First-principles data

DFT-HSE06 gives monoclinic Ag2 F2 Se1 Sr2 Te1 in Cm, No. 8 a mass density of 6.087 g cm⁻³, a mean distance to the closest neighbouring atom of 2.654 angstrom, a unit cell dimension a of 18.13 angstrom, a lattice parameter b of 6.031 angstrom, a lattice parameter c of 9.513 angstrom and a conventional-cell β of 90.12 degrees.

DFT-r2SCAN gives orthorhombic C1 Pb3 Si1 in Ima2, No. 46 a mass density of 9.431 g cm⁻³, a mean distance to the closest neighbouring atom of 2.406 angstrom, a unit cell dimension a of 2.995 angstrom, a lattice parameter b of 6.003 angstrom, a lattice parameter c of 25.92 angstrom and a mean distance between the Pb site and its first-shell neighbors of 3.045 angstrom.

DFT-r2SCAN predicts that Cs2IrF5 in P4/mmm has a mass density of 5.201 g cm⁻³, a mean distance to the closest neighbouring atom of 2.289 angstrom, a unit cell dimension a of 6.582 angstrom, a lattice parameter c of 4.075 angstrom and an average distance from the Ir site to its 6 nearest neighbors of 2.020 angstrom.

DFT-r2SCAN gives BaRa2Ga3Si3H3 in R3 a mass density of 5.659 g cm⁻³, a mean distance to the closest neighbouring atom of 2.143 angstrom, a unit cell dimension a of 7.456 angstrom, a lattice parameter c of 16.20 angstrom and a mean distance between the Ga site and its first-shell neighbors of 1.729 angstrom.

DFT-r2SCAN predicts that orthorhombic Ga2 Lu1 Ni1 in Cmcm, No. 63 has a mass density of 9.518 g cm⁻³, a mean distance to the closest neighbouring atom of 2.540 angstrom, a unit cell dimension a of 4.056 angstrom, a lattice parameter b of 9.815 angstrom, a lattice parameter c of 6.541 angstrom and an average distance from the Ga site to its 12 nearest neighbors of 2.853 angstrom.

DFT-r2SCAN predicts that TiAl5TaFe2 in Cm has a mass density of 5.982 g cm⁻³, a mean distance to the closest neighbouring atom of 2.537 angstrom, a unit cell dimension a of 9.767 angstrom, a lattice parameter b of 3.051 angstrom, a lattice parameter c of 9.359 angstrom and a conventional-cell β of 108.9 degrees.

DFT-r2SCAN predicts that rhombohedral In8 Pt6 Si1 in R-3, No. 148 has a mass density of 12.01 g cm⁻³, a mean distance to the closest neighbouring atom of 2.651 angstrom, a unit cell dimension a of 7.737 angstrom, a lattice parameter c of 16.94 angstrom and a mean distance between the In site and its first-shell neighbors of 2.986 angstrom.

DFT-r2SCAN gives triclinic Br1 Cd1 Cl1 F1 K1 in P1, No. 1 a mass density of 3.490 g cm⁻³, a mean distance to the closest neighbouring atom of 2.455 angstrom, a unit cell dimension a of 8.089 angstrom, a lattice parameter b of 8.431 angstrom and a lattice parameter c of 9.762 angstrom.

DFT-r2SCAN predicts that tetragonal Cu1 H4 Sr1 in I4/mcm, No. 140 has a mass density of 3.556 g cm⁻³, a mean distance to the closest neighbouring atom of 1.749 angstrom, a unit cell dimension a of 5.539 angstrom, a lattice parameter c of 9.448 angstrom and a mean distance between the H site and its first-shell neighbors of 1.608 angstrom.

r2SCAN+rVV10 gives trigonal Pt4 S6 Se4 V1 in P3m1, No. 156 a mass density of 7.554 g cm⁻³, a mean distance to the closest neighbouring atom of 2.434 angstrom, a unit cell dimension a of 3.585 angstrom, a lattice parameter c of 26.46 angstrom and an average distance from the V site to its 6 nearest neighbors of 2.482 angstrom.

DFT-r2SCAN predicts that rhombohedral N2 Ru1 Ta1 Zr1 in R3m, No. 160 has a mass density of 10.78 g cm⁻³, a mean distance to the closest neighbouring atom of 2.139 angstrom, a unit cell dimension a of 3.125 angstrom, a lattice parameter c of 21.93 angstrom and an average distance from the Ta site to its 3 nearest neighbors of 2.193 angstrom.

DFT-r2SCAN gives triclinic Hg3 S5 Se1 Zn3 in P1, No. 1 a mass density of 6.213 g cm⁻³, a mean distance to the closest neighbouring atom of 2.399 angstrom, a unit cell dimension a of 6.959 angstrom, a lattice parameter b of 6.982 angstrom, a lattice parameter c of 7.680 angstrom and an average distance from the Hg site to its 4 nearest neighbors of 2.580 angstrom.